Simulation summary

1. Mo(110), with half a layer of O in threefold hollows (2×1), C atom (in CH3; bonded to 3 H, and to 3 Mo of the surface) of reacted AlMe2(OiPr) (split into C4H10AlO (on Mo and O) and CH3 (on Mo)), coverage 0.89 per nm²: r2SCAN ΔSCF on r2SCAN+rVV10 geometries (remark: its lab check passed, but had no case like this; other products may be lower) core-level C 1s binding energy (from the Fermi level, calibrated to one measured line) 283.82 eV
2. Rh(111) (clean surface), C atom (bonded to O and 2 C, and to Rh of the surface; C-O 1.40 Å, C-C 1.44 to 1.51 Å, C-surface Rh 2.08 Å) of intact adsorbed hexafluoroacetylacetone (enol), adsorbate coverage of 1.01 per nm²: RPBE ΔSCF on r2SCAN+rVV10 geometries (remark: its lab check passed, but had no case like this) core-level C 1s binding energy (from the Fermi level, calibrated to one measured line) 285.91 eV
3. α-cristobalite SiO2(101) with 4.9 single silanols per nm², C atom (in C4H15HfN2O3Si; bonded to 3 H and N; C-N 1.45 Å) of the adsorbed product of the step Hf-O-H* + SiH(NMe2)3 → Hf-O-SiH(NMe2)2* + HNMe2 (earlier: HfCl4 binds at O-H and loses Cl as HCl, then H2O replaces the grafted group's Cl with OH, releasing HCl (three times)), coverage 0.61 per nm²: HSE06 ΔSCF on r2SCAN+rVV10 geometries (remark: its lab check passed, but had no case like this; the product may have lower forms) core-level C 1s binding energy (from the vacuum level of the adsorbate-free surface, calibrated to one measured line) 291.02 eV
4. Al₂O₃ (amorphous, 7.2 surface OH per nm²), C atom (bonded to 3 H and O; one of 4 alike) of intact adsorbed Ti(OMe)4, adsorbate coverage of 0.90 per nm²: PBEsol ΔSCF on r2SCAN+rVV10 geometries (remark: its lab check passed, but had no case like this; one small patch, and a learned potential made the glass; the surface is metastable, as it has a lower form) core-level C 1s binding energy (from the vacuum level of the adsorbate-free surface, calibrated to one measured line) 291.77 eV
5. Ru(0001) (clean surface), C atom (in C6H14NSi; bonded to 3 H and C; one of 4 alike) of reacted SiH3(NiPr2) (split into C6H14NSi (on Ru) and 3 × H (on Ru)), adsorbate coverage of 0.99 per nm²: PBEsol ΔSCF on r2SCAN+rVV10 geometries (remark: its lab check passed, but had no case like this; other products may be lower; the hole is probably overscreened in this small cell; a charge-transfer final state, so the main line may lie higher) core-level C 1s binding energy (from the Fermi level, calibrated to one measured line) 284.53 eV
6. HfO₂ (amorphous, 6.7 surface OH per nm²), C atom (bonded to 3 F and C; C-F 1.33 to 1.38 Å, C-C 1.51 Å) of intact adsorbed hexafluoroacetylacetone (enol), adsorbate coverage of 0.84 per nm²: r2SCAN ΔSCF on r2SCAN+rVV10 geometries (remark: its lab check passed, but had no case like this; one small patch, and a learned potential made the glass; at best metastable, as a reacted form is lower; a bond of the surface opens; less sure, as electrons probably drifted into a level that the hole pulls down) core-level C 1s binding energy (from the vacuum level of the adsorbate-free surface, calibrated to one measured line) 297.50 eV
7. OH/H-terminated Si(100)-(2×1) (one of each per dimer, all OH on the same side of the dimer row), C atom (in C3H7O; bonded to H, O and 2 C) of reacted acetone (turned into C3H7O (with H from the slab, on Si)), adsorbate coverage of 0.85 per nm²: r2SCAN ΔSCF on r2SCAN+rVV10 geometries (remark: other products may be lower) core-level C 1s binding energy (from the vacuum level of the adsorbate-free surface, calibrated to one measured line) 290.64 eV
8. Ge(100)-p(2×2) (clean, buckled dimers), C atom (bonded to 3 H and C) of intact adsorbed acetic acid, adsorbate coverage of 0.78 per nm²: PBEsol ΔSCF on r2SCAN+rVV10 geometries (remark: less sure, as electrons probably drifted into a level that the hole pulls down) core-level C 1s binding energy (from the vacuum level of the adsorbate-free surface, calibrated to one measured line) 291.05 eV
9. gaseous bis(bis(trimethylsilyl)amido)germanium (Ge(hmds)2), C atom (bonded to 3 H and Si; one of 12 alike), molecule in vacuo: r2SCAN ΔSCF on r2SCAN+rVV10 geometries core-level C 1s binding energy (from the vacuum level, calibrated to one measured line) 289.36 eV, core-level C 1s binding-energy shift (relative to C bonded to 4 H in gaseous CH4) -1.49 eV, initial-state part of the C 1s shift (relative to C bonded to 4 H in gaseous CH4) -0.25 eV, final-state (screening) part of the C 1s shift (relative to C bonded to 4 H in gaseous CH4) -1.24 eV
10. bare AlN(101̄0) surface, C atom (bonded to H and 2 O, and to N of the surface) of intact adsorbed HCOOH, adsorbate coverage of 1.08 per nm²: r2SCAN ΔSCF on r2SCAN+rVV10 geometries (remark: its lab check passed, but had no case like this; at best metastable, as a reacted form is lower) core-level C 1s binding energy (from the vacuum level of the adsorbate-free surface, calibrated to one measured line) 292.62 eV
11. bare RuAl(110) surface, C atom (bonded to H, 2 C and Ru; one of 4 alike) of intact adsorbed (benzene)(1,3-cyclohexadiene)ruthenium, adsorbate coverage of 1.00 per nm²: PBEsol ΔSCF on r2SCAN+rVV10 geometries (remark: its lab check passed, but had no case like this; partly dissociated, with a bond stretched by over 18%; at best metastable, as a reacted form is lower) core-level C 1s binding energy (from the Fermi level, calibrated to one measured line) 284.46 eV
12. β-Si3N4(0001) with 6.0 NH2 and 6.0 NH per nm², C atom (in C4H12NSi; bonded to 3 H and N; one of 2 alike) of the adsorbed product of the step N-H* + SiMe2(NMe2)2 → N-SiMe2(NMe2)* + HNMe2, coverage 0.67 per nm²: PBEsol ΔSCF on r2SCAN+rVV10 geometries (remark: its lab check passed, but had no case like this; the product may have lower forms) core-level C 1s binding energy (from the vacuum level of the adsorbate-free surface, calibrated to one measured line) 289.94 eV